Computed values

| crystal | symmetry | functional | result | lab value |
|---|---|---|---|---|
| (0001)-oriented Ca₂Hf₇O₁₆ surface | R3̄ | r²SCAN | γ_surf 1.31 J/m2 | - |
| Mn₁₁Ge₈ | Pnma | r²SCAN | ρ 7.35 g/cc; energy relative to competing phases 27 meV/atom; E_coh per atom 3.66 eV/atom; density of states at the Fermi energy 0.45 per eV per atom | density 7.38 g/cm³ (orthorhombic) |